Calculations on an Al vacancy with added 3 H near the interface of amorphous Al2O3 on amorphous InGaZnO4 (1.8 Å into the amorphous Al2O3 from interface 1) with r²SCAN (remark: one site in one model; this method missed its lab check) yield an O-H bond distance, charge state 0 of 0.965 angstrom, a harmonic O-H stretch wavenumber, charge state 0 of 3722 cm-1, an anharmonic O-H stretch LVM frequency, charge state 0 of 3527 cm-1, a harmonic O-D stretch wavenumber at charge state 0 of 2709 cm-1 and an anharmonic ν(O-D), q = 0 of 2606 cm-1.